According to HSE06 hybrid DFT, Mg₅LaY₂ [I4/mmm] (remark: doubtful: it includes the strain energy of another functional's geometry) has an enthalpy of formation of -0.15 eV per atom. According to DFT (PBEsol), CaRuCuSi₂ [I4̄m2] has an enthalpy of formation of -0.54 eV per atom.